Calculated properties

At the r2SCAN+rVV10 level, N2H3I3 (P2_1/m) shows a volume of 20 Å³/atom. At the r2SCAN level, Y5Se4S (I4/mmm) shows a ratio of absorption cross-section to particle volume for a small sphere suspended in water at wavelengths of 400 to 700 nm of 53 μm²/μm³ and a ratio of absorption cross-section to particle volume for a small sphere suspended in water at wavelengths of 700 to 1350 nm of 4.6 μm²/μm³. At the r2SCAN level, VP3 (Imm2) shows a volume of 14 Å³/atom. At the r2SCAN level, Sc4SiSeS2 (P2/m) shows an average QTAIM atomic volume of Sc of 11.1 Å³, an average QTAIM atomic volume of Si of 28.8 Å³, an average QTAIM atomic volume of Se of 28.2 Å³ and an average QTAIM atomic volume of S of 25.8 Å³.